formula  case  theory  remark  enthalpy at 298 K relative to the separated reactants [kJ/mol]
the product complex of the gas-phase ligand exchange MoH2Cp2 + SiCl4 → MoHCp2Cl + SiHCl3  singlet  ωB97M-V//ωB97X-D3(BJ)  not checked against measurements  4.3
product complex for the gas-phase ligand-exchange reaction WH₃F₃ + BH₃ → WH₄F₂ + BH₂F  multiplicity = 1  PW6B95-D3(BJ)//ωB97X-D3(BJ)  not checked against measurements  -112.5
the reactant complex of the gas-phase ligand exchange TiHCpCl2 + AlH3 → TiH2CpCl + AlH2Cl  singlet  r²SCAN-D4//ωB97X-D3(BJ)  not checked against measurements  -123.5
intermediate of the gas-phase protolysis Ru(C2H5)Cp(CO)2 + CH3CH(CH3)OH → Ru(CH3CH(CH3)O)Cp(CO)2 + C2H6  singlet, in which the incoming O or N is bound to a CO's carbon, off the path  PBE0-D3(BJ)//ωB97X-D3(BJ)  not checked against measurements  40.7
reactant adduct in the vapor-phase ligand-exchange step SnH₂(CH₃)₂ + BH₃ → SnH₃(CH₃) + BH₂CH₃  multiplicity = 1  PBE0-D3(BJ)//ωB97X-D3(BJ)  not checked against measurements  -85.2
pre-reaction complex of the gas-phase protolysis RuF₅ + HCOOH → Ru(HCOO)F₄ + HF  spin-3/2 state  r²SCAN-D4//ωB97X-D3(BJ)  not checked against measurements  -175.1
pre-reaction complex of the gas-phase protolysis Sn(OH)₃Cl + H₂O → Sn(OH)₄ + HCl  multiplicity = 1  ωB97M-V//ωB97X-D3(BJ)  not checked against measurements  -52.5
bound reactant pair Rh(acac)(CO)/HF ahead of the gas-phase oxidative addition to RhH(acac)F(CO)  singlet; acac: acetylacetonate  r²SCAN-D4//ωB97X-D3(BJ)  not checked against measurements  -66.3
intermediate complex on the reactant side of the transition state for the gas-phase insertion TaBr₅ + SiHCl → Ta(SiHBrCl)Br₄  multiplicity = 1  PW6B95-D3(BJ)//ωB97X-D3(BJ)  not checked against measurements  -117.6
product complex of the gas-phase reaction Al(CH3CH(CH3)O)(CH3)2 + SiCl(OSiH3)3 → Al(CH3CH(CH3)O)(CH3)Cl + Si(CH3)(OSiH3)3  singlet; second reactant: a molecular model of a chloride; surface modeled: silica  r²SCAN-D4//ωB97X-D3(BJ)  not checked against measurements  -184.3
product complex for the gas-phase ligand-exchange reaction MoO₂I₂ + TiCl₄ → MoO₂ClI + TiCl₃I  multiplicity = 1  ωB97M-V//ωB97X-D3(BJ)  not checked against measurements  11.7
reactant complex of the gas-phase abstraction Rh(C2H4)2(acac) + Br → Rh(CH3C(O)CHC(CH2)O)(C2H4)2 + HBr  doublet; acac: acetylacetonate  ωB97M-V//ωB97X-D3(BJ)  not checked against measurements  -130.3